## bcc ruthenium
r²SCAN results
remark: doubtful: the cell is unstable against strain in DFT
elastic constant C11: 61.41 GPa
elastic constant C12: 432.1 GPa
elastic constant C44: 187.0 GPa

## MgAl$_{2}$SiO$_{6}$ (P$\bar{6}$m2, No. 187)
GGA-PBE results
remark: doubtful: the cell is unstable against strain in DFT
elastic constant C11: 135.5 GPa
elastic constant C12: 371.0 GPa
elastic constant C13: 78.72 GPa
elastic constant C33: 120.5 GPa
elastic constant C44: 61.80 GPa

## TlLiNiF$_{4}$ (I4mm, No. 107)
PET-OMat-S (machine-learned potential) results
elastic constant C11: 89.12 GPa
elastic constant C12: 25.05 GPa
elastic constant C13: 13.41 GPa
elastic constant C33: 43.01 GPa
elastic constant C44: -4.96 GPa

## AgCu$_{2}$In (F$\bar{4}$3m, No. 216)
PET-MAD-S 1.6 (machine-learned potential) results
elastic constant C11: 105.3 GPa
elastic constant C12: 107.7 GPa
elastic constant C44: 39.80 GPa

## NbGa$_{2}$ (P6/mmm, No. 191)
PET-MAD-S 1.6 (machine-learned potential) results
elastic constant C11: 124.5 GPa
elastic constant C12: 150.6 GPa
elastic constant C13: 87.24 GPa
elastic constant C33: 251.2 GPa
elastic constant C44: 76.60 GPa

## LaAl$_{6}$ (Pm$\bar{3}$m, No. 221)
GGA-PBEsol results
remark: doubtful: the cell is unstable against strain in DFT
elastic constant C11: 92.34 GPa
elastic constant C12: 13.02 GPa
elastic constant C44: -21.17 GPa

## AgInSn$_{2}$ (P$\bar{3}$m1, No. 164)
PET-OMat-S (machine-learned potential) results
elastic constant C11: 44.85 GPa
elastic constant C12: 44.99 GPa
elastic constant C13: 17.42 GPa
elastic constant C33: 49.68 GPa
elastic constant C44: 6.85 GPa

## Na2O (Pn-3m), on the lattice of Ag2O
GGA-PBEsol results
elastic constant C11: 48.93 GPa
elastic constant C12: 70.50 GPa
elastic constant C44: 6.80 GPa

## AgLi7O4 (R-3m)
MACE-MPA-0 (machine-learned potential) results
elastic constant C11: 77.80 GPa
elastic constant C12: 42.28 GPa
elastic constant C13: 21.70 GPa
elastic constant C33: 77.40 GPa
elastic constant C44: 7.66 GPa

## Ti (Im-3m)
GGA-PBE results
remark: doubtful: the cell is unstable against strain in DFT
elastic constant C11: 91.37 GPa
elastic constant C12: 113.5 GPa
elastic constant C44: 39.25 GPa

## Ba$_{4}$GeBr$_{4}$ (P$\bar{4}$3m, No. 215)
GGA-PBE results
elastic constant C11: 27.67 GPa
elastic constant C12: 20.77 GPa
elastic constant C44: -3.02 GPa

## MoAl$_{2}$ (I4$_{1}$/amd, No. 141)
PET-OMAD-S (machine-learned potential) results
elastic constant C11: 142.6 GPa
elastic constant C12: 182.7 GPa
elastic constant C13: 112.9 GPa
elastic constant C33: 214.3 GPa
elastic constant C44: 98.36 GPa

## MoAl$_{3}$ (I4/mmm, No. 139)
PET-MAD-S 1.6 (machine-learned potential) results
elastic constant C11: 157.5 GPa
elastic constant C12: 184.2 GPa
elastic constant C13: 58.88 GPa
elastic constant C33: 271.2 GPa
elastic constant C44: 94.43 GPa

## BaZr3 (Fm-3m)
MACE-MPA-0 (machine-learned potential) results
elastic constant C11: 43.66 GPa
elastic constant C12: 53.68 GPa
elastic constant C44: 2.66 GPa

## Sn$_{3}$Si$_{2}$C$_{3}$ (P3m1, No. 156)
PET-OMat-S (machine-learned potential) results
elastic constant C11: 157.8 GPa
elastic constant C12: 56.18 GPa
elastic constant C13: 15.84 GPa
elastic constant C33: 87.58 GPa
elastic constant C44: -9.68 GPa

## GdInPb (P63/mmc)
PET-OMat-S (machine-learned potential) results
elastic constant C11: 47.45 GPa
elastic constant C12: 70.98 GPa
elastic constant C13: 22.51 GPa
elastic constant C33: 70.43 GPa
elastic constant C44: 17.83 GPa

## InAl$_{3}$C$_{3}$ (P$\bar{6}$m2, No. 187)
PET-MAD-S 1.6 (machine-learned potential) results
elastic constant C11: 232.0 GPa
elastic constant C12: 110.2 GPa
elastic constant C13: 47.06 GPa
elastic constant C33: 272.3 GPa
elastic constant C44: -4.73 GPa

## Ag$_{2}$CoSb (Fm$\bar{3}$m, No. 225)
PET-OMat-S (machine-learned potential) results
remark: not the ground state
elastic constant C11: 53.67 GPa
elastic constant C12: 91.11 GPa
elastic constant C44: 21.67 GPa

## NaCl-type cupric oxide
MACE-MPA-0 (machine-learned potential) results
elastic constant C11: 170.7 GPa
elastic constant C12: 173.7 GPa
elastic constant C44: 48.45 GPa

## SnMgO2 (P4mm)
optB88-vdW results
remark: doubtful: the cell is unstable against strain in DFT
elastic constant C11: 98.87 GPa
elastic constant C12: 78.21 GPa
elastic constant C13: 13.44 GPa
elastic constant C33: 22.13 GPa
elastic constant C44: -0.15 GPa

## LiBiO$_{2}$ (P4mm, No. 99)
MACE-MPA-0+D3(BJ) (machine-learned potential) results
remark: doubtful: the cell is unstable against strain in DFT
elastic constant C11: 105.9 GPa
elastic constant C12: 117.7 GPa
elastic constant C13: 15.38 GPa
elastic constant C33: 41.08 GPa
elastic constant C44: 8.74 GPa

## antifluorite sodium sulfide (Fm$\bar{3}$m, No. 225)
GGA-PBEsol results
remark: doubtful
elastic constant C11: 55.30 GPa
elastic constant C12: 16.46 GPa
Poisson's ratio (Hill average): 0.242
longitudinal speed of sound in a polycrystal: 5.346 km/s
expt.: C11 = 81.4 GPa (antifluorite), C12 = 33.4 GPa (antifluorite)

## CoRu (Pm$\bar{3}$m, No. 221)
PET-OMat-S (machine-learned potential) results
remark: doubtful: the cell is unstable against strain in DFT
elastic constant C11: 175.2 GPa
elastic constant C12: 239.6 GPa
elastic constant C44: 148.2 GPa

## Ca$_{2}$OTe (R$\bar{3}$m, No. 166)
SevenNet-0 (machine-learned potential) results
elastic constant C11: 56.93 GPa
elastic constant C12: 53.49 GPa
elastic constant C13: 30.38 GPa
elastic constant C33: 88.41 GPa
elastic constant C44: 28.90 GPa